First-principles data

formula; space group; case; method; theoretical energy gap [eV]
Cs2BiOF5; I4mm; -; HSE06; 3.65
Ti₂NbSi₂; #127; +1.5% uniaxial strain along [110]; HSE06; 0.00